Crystal & Space group & Method & Result \\
\hline
monoclinic Sr$_{2}$PtBr & No. 11 & r2SCAN+rVV10 & Fermi-level density of states 0.38 per eV per atom \\
orthorhombic Sr$_{4}$GaAl$_{3}$ & No. 25 & r²SCAN & average QTAIM charge of Sr 1.29 e; average QTAIM charge of Ga -1.92 e; average QTAIM charge of Al -1.08 e \\
trigonal SrGeRuO$_{6}$ & No. 163 & r²SCAN & average on-site plus induced spin moment μ$_{s}$ per Ru 1.89 Bohr magnetons \\
orthorhombic TlCuPu$_{2}$S$_{4}$ & No. 63 & r²SCAN & m*$_{DOS}$ (electrons) 5.5 m_e; effective density of states for electrons at T = 300 K 3.3e+20 cm⁻³; energy separation to the next conduction band of the same spin 0.00 eV; valence-band hole effective mass 3.0 m_e; hole DOS effective mass 2.9 m_e; effective DOS N$_{v}$ (T = 300 K) 1.2e+20 cm⁻³ \\
Cu2MgSiS4 & Pmn21 & r²SCAN & m$_{h}$* along a 0.62 m_e; m$_{h}$* along c 2.4 m_e; m*$_{h}$,b 4.0 m_e \\
monoclinic Ag$_{2}$ZnF$_{6}$ & No. 14 & r²SCAN & K$_{0}$ 47 GPa \\
PtZnAl2 & Cmcm & r²SCAN & C11 87.9 GPa; C12 115 GPa; C13 88.8 GPa; C22 268 GPa; C23 75.2 GPa; C33 250 GPa \\
rhombohedral Ag$_{2}$HgSnBr$_{6}$ & No. 146 & r2SCAN+rVV10 & formation energy relative to the convex hull 46 meV atom⁻¹; E$_{coh}$ 2.49 eV atom⁻¹; crystallographic density D$_{x}$ 5.81 g/cc; E$_{form}$ (SOC) -0.536 eV atom⁻¹ \\